DFT results

Formula; System; Functional; Remark; Result
the reaction Ru(C2H5)Cp(CO)2* → RuCp(CO)2* + C2H5* on Ru(10-11); -; r²SCAN+rVV10//rev-vdW-DF2; "the same calculation in rev-vdW-DF2 missed its lab check; further bonds break past the saddle"; "transition-state energy relative to the adsorbed reactant 0.75 eV; apparent activation energy relative to the gas-phase reactant -3.15 eV"
SiH2Cl2* → SiH2Cl* + Cl* on the Si-terminated Mo3Si(110) surface; -; r²SCAN+rVV10//rev-vdW-DF2; not checked against measurements; reaction energy for separately adsorbed reactants and products 0.23 eV
β-trisilicon tetranitride; Sb_N center, N site surrounded by 3 Si atoms averaging 1.74 Å away, m_tot(q = 0) = 0 μB, m_tot(q = -1) = 1 μB; HISS; "it has rearranged away from the named sites; one charge is never the lowest (negative U); this method missed its lab check"; "(0/1-) charge transition level above the VBM 5.56 eV; (0/1-) charge transition level below the CBM 1.07 eV"
bare AlN(10-10) surface; "surface N atom (bonded to H and 3 Al; level with the adsorbate-free surface's top heavy atom) beside reacted EtOH (split into C2H5O (on Al) and H (on N)), 1.08 nm⁻² coverage"; r²SCAN ΔSCF on r²SCAN+rVV10 geometries; "its lab check passed, but had no case like this; other products may be lower"; "N 1s binding energy (referenced to the vacuum level of the adsorbate-free surface, calibrated to one measured line) 402.18 eV; XPS chemical shift of N 1s from the substrate component 1.08 eV; ΔBE_initial(N 1s) vs. substrate peak 0.31 eV; final-state component of the N 1s CLS (referenced to the substrate line) 0.77 eV"
splitting of the silicon model compound SiH2F-SiH3 at the Si-Si bond by the OH⁻ anion in water; 3 added explicit waters, c(etchant) = 1 mol/L, associative path instead of the lowest path located; DLPNO-CCSD(T)/CBS//B3LYP-D4 plus ωB97M-V/SMD solvation; "this method missed its lab check; rough, as a constrained structure stands in for a saddle"; Δ‡G at 25 °C (greatest increase from the reactants or any preceding local minimum) 39.1 kJ mol⁻¹
non-crystalline SiOCN with 11 atom % H (represented by Si40O40N18C10H14); reaction Si-N + HCl → Si-Cl + H-N of one molecule with one Si-N bond, cleavage of one typical 1.72 Å bond between the attacked Si (bonded to 2 O, 2 N) and N (bonded to 3 Si, at 122° and 127° to the cleaved bond); PBE0-D3(BJ) on r²SCAN+rVV10 geometries; "barely checked against measurements; the glass is a bond-switching model; probably about 0.2 eV too low, to judge by coupled cluster on molecules; the attacked bond doesn't fully break"; "E(TS) − E(free molecule) − E(empty glass) 1.48 eV; activation energy relative to the molecule's lowest-energy state next to the bond 0.95 eV"
ferroelectric Pca2_1 Hf0.5Zr0.5O2(111) film sandwiched between Ru(0001) electrodes under short-circuit conditions; t_FE = 6 cation layers, ordered cations, hcp-Ru strained to the FE lattice, abrupt monodomain model, P vs. cubic fluorite, 1/2 extra F per outermost cation at the FE/top electrode interface, P_down state; PBEsol on r²SCAN+rVV10 geometries; not checked against measurements; out-of-plane electric field in the film (negative when opposite to the polarization) 1.7 MV/cm
Si(111):H (1 H per top Si) + 2.6 HCl/nm²; recoil ejection of Cl from the surface, outermost Cl coordinated to 1 Si of the surface, one run after a 3.997 eV kick straight out along the normal, lateral cell area 1.15 nm², 0 K; r²SCAN molecular dynamics; -; "local magnetic moment in the atomic spheres of the Cl at 12.9 fs 0.00 μ_B; local magnetic moment in the atomic spheres of the Cl at 23.67 fs 0.00 μ_B; local magnetic moment in the atomic spheres of the Cl at 39.07 fs 0.00 μ_B; local magnetic moment in the atomic spheres of the Cl at 65.47 fs 0.00 μ_B; local magnetic moment in the atomic spheres of the Cl at 98.47 fs 0.06 μ_B; local magnetic moment in the atomic spheres of the Cl at 212.87 fs 0.07 μ_B"